Computed values

We ran revPBE on neutral Li at an interstitial site in YNbO$_4$ [#4] (cell size N$_{atoms}$ = 24) and found that its net spin magnetic moment per cell is 0.970 Bohr magnetons and its largest atomic spin magnetic moment is 0.352 Bohr magnetons.
We ran AM05 on P substituting for N in Ti2CN [R-3m] (25% P) and found that its DOS within ~0.4 eV of E$_F$ is 0.337 states/eV per atom.
When a free-standing 2D crystal of HfSTe [#156] (thickness of 2 layers) is calculated with LDA (remark: doubtful), the WF is 4.9 eV.
We ran PBE on a (100)-oriented surface of YCo$_2$Ge$_2$ [#139] (7.8 Å thin film) and found that its DOS within ~0.2 eV of E$_F$ is 0.836 states/eV per atom.
We ran LDA on a (0001)-oriented surface of MoRu$_3$ [#194] (8.6 Å thin film) and found that its DOS within ~0.2 eV of E$_F$ is 0.992 states/eV per atom.
We ran PBE on a neutral Te-site vacancy (next to 2 Mo and 1 Re) in MoReS$_2$Te$_2$ [#44] (cell size N$_{atoms}$ = 24) and found that its DOS within ~0.4 eV of E$_F$ is 0.380 states/eV per atom.
We ran PBE+D3(BJ) on a sheet of Al2TeSe [R3m] (1 layer) and found that its energy of cleavage is 0.3 J m⁻².
When Bi substituting for Hf (site 1 of 2) in Hf3SnO8 [Immm] (1 in 6) is calculated with LDA, the calculated widest band gap in the vicinity of the Fermi level is 0.855 eV and the calculated E$_{gap}$ (HOMO-LUMO) is 0.000 eV.
When the (111) surface of Zr3Cd [Pm-3m] (7.6 Å film) is calculated with PBEsol, the calculated E$_g$ is 0.0 eV.
We ran r2SCAN on ZnInGaTe4 [C2] and found that its average volume per atom is 32 Å³/atom.
We ran PBE+D4 on a (11$\bar{2}$0)-oriented surface of GaBNP [#160] (4.8 Å thin film) and found that its CBM depth below vacuum is 4.7 eV.
We ran PBE+D3(BJ) on a free-standing 2D crystal of TaSnTe$_4$ [#10] (thickness of 2 layers) and found that its average nearest-neighbor distance ⟨d$_{NN}$⟩ is 2.812 Å, its distance between the outermost atomic planes is 9.901 Å and its average interlayer spacing is 6.381 Å.
When a neutral Zr-site vacancy in Cs$_2$ZrBr$_3$I$_3$ [#160] (cell size N$_{atoms}$ = 36) is calculated with r2SCAN, the net spin magnetic moment per cell is 2 Bohr magnetons and the largest atomic spin magnetic moment is 0.645 Bohr magnetons.
We ran SCAN on a (11$\bar{2}$0)-oriented surface of CdHgSSe [#156] (8.4 Å thin film) and found that its VBM depth below vacuum is 5.9 eV.
We ran PBEsol on ordered BeTe$_{0.75}$Se$_{0.25}$ [#215] and found that its average volume per atom is 21 Å³/atom.
When a (11$\bar{2}$0)-oriented surface of Si$_3$Ge$_2$Sn [#156] (8.0 Å thick hydrogen-passivated film) is calculated with PBEsol, the film thickness t between the outermost non-hydrogen atom centers is 6.461 Å and the shortest distance between non-H atoms is 2.344 Å.